Simulation summary

We ran DFT-r2SCAN on kyanite-type Al2GeO5 (temperature: 300) and found that its largest principal value of the r2SCAN BTE lattice thermal conductivity tensor at 300 K is 24.37 W/m-K, its r2SCAN-BTE orientationally averaged lattice thermal conductivity at 300 K in the isotopically pure limit is 21.96 W/m-K, its proportion of heat-carrying phonon scattering due to four-phonon interactions in an r2SCAN BTE calculation at 300 K is 1.7 %, its phonon mean free path at 50% cumulative lattice thermal conductivity at 300 K (BTE, r2SCAN) is 125.0 nm, its lattice thermal conductivity κ_a at 300 K from r2SCAN BTE calculations is 22.63 W/m-K and its phonon thermal conductivity along b at 300 K from r²SCAN Boltzmann transport calculations is 19.61 W/m-K.
We ran DFT-r2SCAN on BeNiO2 (P42/mmc) (temperature: 300, grain: 20) and found that its largest principal value of the r2SCAN BTE lattice thermal conductivity tensor at 300 K is 156.41 W/m-K, its r2SCAN-BTE orientationally averaged lattice thermal conductivity at 300 K in the isotopically pure limit is 154.73 W/m-K, its proportion of heat-carrying phonon scattering due to four-phonon interactions in an r2SCAN BTE calculation at 300 K is 3.1 %, its phonon mean free path at 50% cumulative lattice thermal conductivity at 300 K (BTE, r2SCAN) is 129.4 nm, its lattice thermal conductivity κ_a at 300 K from r2SCAN BTE calculations is 156.41 W/m-K and its phonon thermal conductivity along b at 300 K from r²SCAN Boltzmann transport calculations is 156.41 W/m-K.
We ran DFT-r2SCAN on CsIrTaO6 (#74) (temperature: 300) (remark: without scattering by spins) and found that its largest principal value of the r2SCAN BTE lattice thermal conductivity tensor at 300 K is 4.47 W/m-K, its r2SCAN-BTE orientationally averaged lattice thermal conductivity at 300 K in the isotopically pure limit is 4.32 W/m-K, its lattice thermal conductivity κ_a at 300 K from r2SCAN BTE calculations is 4.47 W/m-K, its phonon thermal conductivity along b at 300 K from r²SCAN Boltzmann transport calculations is 4.22 W/m-K and its κ_ph ∥ c (300 K, BTE, r2SCAN) is 4.26 W/m-K.
We ran DFT-r2SCAN on ZnBe3Se4 (#215) (temperature: 300) and found that its largest principal value of the r2SCAN BTE lattice thermal conductivity tensor at 300 K is 28.09 W/m-K, its r2SCAN-BTE orientationally averaged lattice thermal conductivity at 300 K in the isotopically pure limit is 32.19 W/m-K, its proportion of heat-carrying phonon scattering due to four-phonon interactions in an r2SCAN BTE calculation at 300 K is 6.0 %, its phonon mean free path at 50% cumulative lattice thermal conductivity at 300 K (BTE, r2SCAN) is 159.9 nm, its lattice thermal conductivity κ_a at 300 K from r2SCAN BTE calculations is 28.09 W/m-K and its phonon thermal conductivity along b at 300 K from r²SCAN Boltzmann transport calculations is 28.09 W/m-K.
When Al7Te10 (#155) is calculated with r2SCAN+rVV10, the largest principal value of the r2SCAN BTE lattice thermal conductivity tensor at 300 K is 1.86 W/m-K.
We ran DFT-r2SCAN on MgBe13Te14 (#143) (temperature: 300) and found that its largest principal value of the r2SCAN BTE lattice thermal conductivity tensor at 300 K is 31.26 W/m-K, its r2SCAN-BTE orientationally averaged lattice thermal conductivity at 300 K in the isotopically pure limit is 34.14 W/m-K, its proportion of heat-carrying phonon scattering due to four-phonon interactions in an r2SCAN BTE calculation at 300 K is 8.5 %, its phonon mean free path at 50% cumulative lattice thermal conductivity at 300 K (BTE, r2SCAN) is 133.5 nm, its lattice thermal conductivity κ_a at 300 K from r2SCAN BTE calculations is 20.56 W/m-K and its phonon thermal conductivity along b at 300 K from r²SCAN Boltzmann transport calculations is 20.56 W/m-K.
We ran DFT-r2SCAN on YAlSi2O4N2 (#15) (temperature: 300) and found that its largest principal value of the r2SCAN BTE lattice thermal conductivity tensor at 300 K is 13.51 W/m-K, its r2SCAN-BTE orientationally averaged lattice thermal conductivity at 300 K in the isotopically pure limit is 10.93 W/m-K, its proportion of heat-carrying phonon scattering due to four-phonon interactions in an r2SCAN BTE calculation at 300 K is 3.2 %, its phonon mean free path at 50% cumulative lattice thermal conductivity at 300 K (BTE, r2SCAN) is 54.7 nm, its lattice thermal conductivity κ_a at 300 K from r2SCAN BTE calculations is 10.33 W/m-K and its phonon thermal conductivity along b at 300 K from r²SCAN Boltzmann transport calculations is 9.57 W/m-K.
When KSrTiTaO6 (#216) (temperature: 300, grain: 20) is calculated with DFT-r2SCAN, the largest principal value of the r2SCAN BTE lattice thermal conductivity tensor at 300 K is 3.02 W/m-K, the r2SCAN-BTE orientationally averaged lattice thermal conductivity at 300 K in the isotopically pure limit is 3.03 W/m-K, the proportion of heat-carrying phonon scattering due to four-phonon interactions in an r2SCAN BTE calculation at 300 K is 27.3 %, the phonon mean free path at 50% cumulative lattice thermal conductivity at 300 K (BTE, r2SCAN) is 1.7 nm, the lattice thermal conductivity κ_a at 300 K from r2SCAN BTE calculations is 3.02 W/m-K and the phonon thermal conductivity along b at 300 K from r²SCAN Boltzmann transport calculations is 3.02 W/m-K.
When Ca2PbZr3O9 (#62) (temperature: 300) is calculated with DFT-r2SCAN, the largest principal value of the r2SCAN BTE lattice thermal conductivity tensor at 300 K is 1.88 W/m-K, the r2SCAN-BTE orientationally averaged lattice thermal conductivity at 300 K in the isotopically pure limit is 1.70 W/m-K, the proportion of heat-carrying phonon scattering due to four-phonon interactions in an r2SCAN BTE calculation at 300 K is 17.7 %, the phonon mean free path at 50% cumulative lattice thermal conductivity at 300 K (BTE, r2SCAN) is 6.0 nm, the lattice thermal conductivity κ_a at 300 K from r2SCAN BTE calculations is 1.60 W/m-K and the phonon thermal conductivity along b at 300 K from r²SCAN Boltzmann transport calculations is 1.57 W/m-K.
When NiGe2O6 (#136) (temperature: 300) is calculated with DFT-r2SCAN, the largest principal value of the r2SCAN BTE lattice thermal conductivity tensor at 300 K is 43.89 W/m-K, the r2SCAN-BTE orientationally averaged lattice thermal conductivity at 300 K in the isotopically pure limit is 37.89 W/m-K, the proportion of heat-carrying phonon scattering due to four-phonon interactions in an r2SCAN BTE calculation at 300 K is 4.3 %, the phonon mean free path at 50% cumulative lattice thermal conductivity at 300 K (BTE, r2SCAN) is 80.7 nm, the lattice thermal conductivity κ_a at 300 K from r2SCAN BTE calculations is 31.60 W/m-K and the phonon thermal conductivity along b at 300 K from r²SCAN Boltzmann transport calculations is 31.60 W/m-K.
We ran DFT-r2SCAN on pyrochlore lutetium pyrogermanate (temperature: 300) and found that its largest principal value of the r2SCAN BTE lattice thermal conductivity tensor at 300 K is 4.02 W/m-K, its r2SCAN-BTE orientationally averaged lattice thermal conductivity at 300 K in the isotopically pure limit is 4.06 W/m-K, its proportion of heat-carrying phonon scattering due to four-phonon interactions in an r2SCAN BTE calculation at 300 K is 16.1 %, its phonon mean free path at 50% cumulative lattice thermal conductivity at 300 K (BTE, r2SCAN) is 25.8 nm, its lattice thermal conductivity κ_a at 300 K from r2SCAN BTE calculations is 4.02 W/m-K and its phonon thermal conductivity along b at 300 K from r²SCAN Boltzmann transport calculations is 4.02 W/m-K.
Experimentally, SiC (6H, P63mc) has a thermal conductivity of 490 W/(m K) (single crystal, in the basal plane, 300 K, high purity). When silicon carbide (#166) (temperature: 300, grain: 20) is calculated with DFT-r2SCAN, the largest principal value of the r2SCAN BTE lattice thermal conductivity tensor at 300 K is 365.82 W/m-K, the r2SCAN-BTE orientationally averaged lattice thermal conductivity at 300 K in the isotopically pure limit is 365.65 W/m-K, the proportion of heat-carrying phonon scattering due to four-phonon interactions in an r2SCAN BTE calculation at 300 K is 1.4 %, the phonon mean free path at 50% cumulative lattice thermal conductivity at 300 K (BTE, r2SCAN) is 423.0 nm, the lattice thermal conductivity κ_a at 300 K from r2SCAN BTE calculations is 365.82 W/m-K and the phonon thermal conductivity along b at 300 K from r²SCAN Boltzmann transport calculations is 365.82 W/m-K.